Simulation summary

Within HISS, amorphous gallium zinc oxide (5:1 Ga:Zn) with one O replaced by F (averaged over sites) (remark: a learned potential made the glass; not checked against measurements; the sites that gave a value needn't be typical) is found to have a ΔE for filling V_O with ½F2 (q = 0 → +1, EF = E_CBM, negative if favorable) of -3.61 eV and a ΔE for filling V_O with ½F2 (q = +2 → +1, EF = E_CBM, negative if favorable) of -5.92 eV.

Within HSE06 (relaxed in HSE06), amorphous gallium zinc oxide (1:5 Ga:Zn) with one O replaced by F (at an O site with original bond lengths of 1.80 and 1.82 Å (Ga–O) and 1.96 Å (Zn–O)) (remark: a learned potential made the glass; not checked against measurements; one site in one model; includes a lasting rearrangement of the glass) is found to have a ΔE for filling V_O with ½F2 (q = 0 → +1, EF = E_CBM, negative if favorable) of -4.38 eV and a ΔE for filling V_O with ½F2 (q = +2 → +1, EF = E_CBM, negative if favorable) of -6.04 eV.

Within DD-PBE0, the O-site Cl dopant in a-InGaZnO4 (O site with Ga–O = 1.86 Å, Zn–O = 1.97 Å and In–O = 2.21 Å before defect formation) (remark: a learned potential made the glass; not checked against measurements; one site in one model; includes a lasting rearrangement of the glass) is found to have a ΔE for filling V_O with ½Cl2 (q = 0 → +1, EF = E_CBM, negative if favorable) of -1.60 eV and a ΔE for filling V_O with ½Cl2 (q = +2 → +1, EF = E_CBM, negative if favorable) of -2.55 eV.